Fe₃As (101̄0) in P6₃/mmc, film thickness 4.3 Å
functional: r²SCAN
net magnetic moment μ: 2.0 μB/atom

SrCa₃Pd₄Cu₂Ge₆ in Cm
functional: PET-OMat-S (machine-learned potential)
formation energy from the elements: -0.6 eV per atom

CaLaIr₄P₄ in P4/mmm
functional: OFR2
DOS within ~0.4 eV of EF: 0.502 states/eV per atom

ordered Ge₀.₁₂₅Si₀.₈₇₅ in P2/c, neutral Si vacancy (V_Si) (site 2 of 4), Si-rich limit, 32-atom supercell
functional: PET-MAD-S 1.6 (machine-learned potential)
ΔEf: 3.9 eV